When a 2D sheet of monoclinic W₄SeTe₇ [Pm] (2L) is calculated with LDA, the calculated band gap is 0.00 eV.
We ran PBEsol on the (111) surface of W [Pm-3n] (5.5 Å film) and found that its surface energy is 3.85 J/m2. In experiments on W (Im-3m), the mean surface energy is 2.9 J/m² (crystal-vapor).
When the (010) surface of monoclinic Cd₃HgTe₄ [Cm] (11.5 Å thin film) is calculated with PBEsol, the surface energy is 0.21 J/m2.
We ran PBE on HfZrTiGeO8 [I-4] and found that its hole mass (harmonic mean over directions) is 2.163 m_e.